DFT results

Task: estimate the r2SCAN result for a self-trapped electron in rhombohedral Ca3SiO5 [R3m] (remark: The perfect crystal gains by a distortion that a defect or a carrier set off in another calculation, so it is probably unstable at 0 K, and these numbers are for the undistorted form; no self-trapped carrier was found).
Answer: self-trapping energy 0.00 eV

Task: estimate the r2SCAN result for cubic MnCu3(100) surface [Pm-3m] (top layer MnCu, then 2 Cu).
Answer: vacuum work function 4.01 eV

Task: estimate the HSE06 result for a substitutional nitrogen impurity at the phosphorus site in cubic gallium phosphide (remark: shallow levels aren't counted).
Answer: most favorable charge state for all EF from VBM to CBM 0 e

Q: What does HSE06 give for a substitutional silicon impurity at the scandium site complexed with a substitutional silicon impurity at the scandium site in cubic scandium oxide (remark: some electrons of Si_Sc–Si_Sc(-4) may be the host's own; shallow levels aren't counted)?
A: The min. stable charge state is -4 e.

Q: What does r²SCAN with HSE06 band edges give for Sb on As's site in Zn2Si2SbAs3 [C2] (site 4c at 0.25 0.27 0.74, in the growth that favours it most)?
A: The defect formation energy at mid-gap is 0.20 eV.

Q: What does r2SCAN give for hexagonal AlZr3N2(0001) surface [P63/mmc] (top layer Zr, then N, Zr and N)?
A: The vacuum work function is 4.46 eV.

Task: estimate the r2SCAN result for the (011) surface of beta-Cu2V2O7 [C2/c] (ending in O over O and 3 O, from the bulk band edges).
Answer: conduction band minimum below the vacuum level 6.41 eV

Q: What does r²SCAN+rVV10 give for the (101) surface of ZrSnS3 [Pnma] (ending in Sn over S and S, from the bulk band edges)?
A: The E_vac − E_VBM is 5.14 eV.

Q: What does r²SCAN+rVV10 give for orthorhombic PrYbSe3(011) surface [Cmcm] (top layer Se, then Se, Se and Pr2Yb2)?
A: The surface energy is 0.69 J m-2.

Task: estimate the HSE06 result for interstitial O in LiTa3O8 [C2/c].
Answer: (-2/0) level relative to the valence band maximum 2.52 eV and (-2/0) level's depth below the conduction band minimum 2.42 eV

Task: estimate the HSE06 result for tetragonal Bi2Cu2O2TeS(100) surface [P4mm] (top layer BiCuOTe, then BiCuOS, from the bulk band edges).
Answer: conduction band minimum below the vacuum level 3.77 eV

Q: What does r²SCAN with HSE06 band edges give for a substitutional promethium impurity at the scandium site in rhombohedral KScO2 [R-3m] (in the growth that favours it most)?
A: The defect formation energy at mid-gap is 0.81 eV.

Q: What does r2SCAN give for cubic TaFeCoGa(110) surface [F-43m] (top layer TaFeCoGa, then TaFeCoGa)?
A: The scalar surface stress ½ Tr f (positive if tensile) is 2.6 N/m.

Task: estimate the r²SCAN+rVV10 result for a disordered solid solution of CdZnSe (Cd content 88.6%) [F-43m].
Answer: ΔHf -0.73 eV atom⁻¹

Task: estimate the HSE06 result for a vacancy on the bismuth sublattice in orthorhombic SrBiO2Br [Cmcm].
Answer: (+1/+2) level relative to the valence band maximum 0.32 eV, (+1/+2) level's depth below the conduction band minimum 3.94 eV, (0/+1) level relative to the valence band maximum 1.14 eV, (0/+1) level's depth below the conduction band minimum 3.11 eV, (-3/-2) level relative to the valence band maximum 1.82 eV and (-3/-2) level's depth below the conduction band minimum 2.44 eV

Q: What does r²SCAN with HSE06 band edges give for BaMo4O8(PO4)2 [I-42m] (remark: only lower bounds)?
A: The EC − EF at the n-type dopability limit is 0.50 eV.

Q: What does r2SCAN give for a neutral Y vacancy in Y2Ir3Ge5 [Ibam] (Y-rich)?
A: The E_f is 4.21 eV.

Task: estimate the r²SCAN+rVV10 result for MgCdGe2As4 [I-4].
Answer: convex hull distance ΔE_hull 6 meV atom⁻¹, E_coh 3.18 eV atom⁻¹ and D_calc 4.90 g/cm^3

Task: estimate the r2SCAN result for hexagonal Dy3CuGeS7(10-10) surface [P63] (top layer S, then S and Dy).
Answer: surface relaxation Δz of the outer S atoms (relative to the slab center, outward positive) -0.03 angstrom

Q: What does r²SCAN with HSE06 band edges give for Zr on Sr's site in SrZr(PO4)2 [P-1] (remark: further charges may be stable)?
A: The full width at half maximum of the emission band at 300 K for hole capture at charge +1 is 0.76 eV.

Task: estimate the r²SCAN+rVV10 result for monoclinic Ba5CaTe6(010) surface [C2/m] (top layer 2 Ba, then 2 Te).
Answer: computed E_gap at the surface 1.49 eV

Task: estimate the HSE06 result for interstitial Se in Zn2SeS [R3m].
Answer: (0/+1) level relative to the valence band maximum 0.36 eV and (0/+1) level's depth below the conduction band minimum 2.25 eV

Q: What does r2SCAN give for the (101) surface of LaPt2Si2 [P4/nmm] (ending in half a plane of La over PtSi)?
A: The vacuum work function is 2.79 eV.

Q: What does r2SCAN give for the (0001) face of trigonal Sr3MgTa2O9 (strontium magnesium tantalate) [P-3m1] (top layer a half-occupied layer of Mg, then SrO3, from the bulk band edges)?
A: The conduction band minimum below the vacuum level is 0.42 eV.